According to r²SCAN, InGaSn in I4mm has an absorption of a small sphere in water (400 to 700 nm) of 3.3 μm²/μm³ and an absorption of a small sphere in water (700 to 1350 nm) of 0.98 μm²/μm³.

According to r²SCAN, Y3Ir8Cu in R3m has an absorption of a small sphere in water (400 to 700 nm) of 12 μm²/μm³ and an absorption of a small sphere in water (700 to 1350 nm) of 2.9 μm²/μm³.

At the r²SCAN level, TiVN2 in P4/mmm, no. 123 shows an absorption of a small sphere in water (400 to 700 nm) of 26 μm²/μm³ and an absorption of a small sphere in water (700 to 1350 nm) of 3.2 μm²/μm³.

At the r²SCAN level, LaYCo in P21/m, no. 11 shows an absorption of a small sphere in water (400 to 700 nm) of 15 μm²/μm³ and an absorption of a small sphere in water (700 to 1350 nm) of 5.2 μm²/μm³.

At the r²SCAN level, BiSc4TeSe2 in P2/m, no. 10 shows an absorption of a small sphere in water (400 to 700 nm) of 18 μm²/μm³ and an absorption of a small sphere in water (700 to 1350 nm) of 11 μm²/μm³.

At the r²SCAN level, Sc2Au4Zn3 in C2/m shows an absorption of a small sphere in water (400 to 700 nm) of 22 μm²/μm³ and an absorption of a small sphere in water (700 to 1350 nm) of 4.3 μm²/μm³.

According to r²SCAN, YPdPt2Ge2 in P-3m1, no. 164 has an absorption of a small sphere in water (400 to 700 nm) of 23 μm²/μm³ and an absorption of a small sphere in water (700 to 1350 nm) of 3.8 μm²/μm³.

According to r²SCAN, Zr3Ta in Cmcm, no. 63 has an absorption of a small sphere in water (400 to 700 nm) of 14 μm²/μm³ and an absorption of a small sphere in water (700 to 1350 nm) of 4.3 μm²/μm³.